First-principles data

Crystal  Space group  Method  Result
Rb4FeSe4  P42/nmc, No. 137  r2SCAN+rVV10  site-projected magnetic moment of Fe 3.20 μ_B; site-projected magnetic moment of Se 0.05 μ_B
C22H15Cl2O6P  P1, No. 1  r2SCAN+rVV10  electron band mass 16.00 m0
Sr3Zn2Ga3  Cmcm, No. 63  DFT (r2SCAN)  width of the hyperbolic region 0.00 eV; average imaginary part of the interband relative permittivity (800–2500 nm) 29
Ga2SnBi2  I4/mmm, No. 139  r2SCAN+rVV10  bare conduction-electron plasma energy Ep 7.77 eV; lowest unscreened intraband plasma energy over electric-field directions 7.34 eV; energy of the lowest-lying plasmon 14.10 eV; −ε1/ε2 at 633 nm 1.3; absorptance averaged over the solar spectrum in the opaque limit 18 %; T_vis of a 10 nm film 12 %
In3Sb  P63/mmc, No. 194  r2SCAN+rVV10  computed Eg^SOC 0.00 eV
ordered Hf0.5Zr0.5B2  Pmmm, No. 47  DFT (r2SCAN)  ρλ figure of merit along the worst transport axis 24.0 ×10⁻¹⁶ Ω m²
PbC2O4·2H2O  Pnma, No. 62  r2SCAN+rVV10  2p orbital population per C atom (occupied states) 1.9; occupied C 2p band center relative to the valence band maximum -6.89 eV; 2p orbital population per O atom (occupied states) 4.8; occupied O 2p band center relative to the valence band maximum -4.00 eV
Y2Ni3AgGe4  P-4m2, No. 115  DFT (r2SCAN)  plasma energy 4.93 eV; rms band velocity at the Fermi level 6.19 ×10⁵ m/s; electrical resistivity times electron MFP 12.8 ×10⁻¹⁶ Ω m²; lowest plasma frequency ωp 4.12 eV; largest principal plasma frequency 5.29 eV; product of resistivity and electron mean free path along the most favourable axis 10.9 ×10⁻¹⁶ Ω m²
Sc3RhO  I4/mcm, No. 140  DFT (r2SCAN)  average atomic basin volume of scandium from Bader analysis 11.5 Å³; average atomic basin volume of rhodium from Bader analysis 34.3 Å³; average atomic basin volume of oxygen from Bader analysis 11.8 Å³
VRh2Pt8  C2/m, No. 12  DFT (r2SCAN)  density of states at the Fermi energy including spin-orbit interaction 1.14 per eV per atom; E_coh with spin-orbit coupling 5.34 eV atom⁻¹
BaLaAgSe3  Cmcm  r2SCAN+rVV10  average atomic basin volume of silver from Bader analysis 21.1 Å³; average atomic basin volume of barium from Bader analysis 27.5 Å³; average atomic basin volume of lanthanum from Bader analysis 21.5 Å³; average atomic basin volume of selenium from Bader analysis 33.8 Å³
PtZr6N4  Cmcm, No. 63  DFT (r2SCAN)  density of states at the Fermi energy including spin-orbit interaction 0.38 per eV per atom; E_coh with spin-orbit coupling 6.92 eV atom⁻¹